compound, space group, functional, result
SrIn3, Pmmn, r2SCAN, reflectance (450 nm) 65 %; reflectance (550 nm) 64 %; reflectance (633 nm) 64 %; reflectance (650 nm) 64 %
cubic Li6ZnI8, "Fm-3m, no. 225", HSE06, theoretical least direct gap 3.14 eV; theoretical band gap with spin-orbit coupling 2.77 eV; theoretical least direct gap with spin-orbit coupling 2.77 eV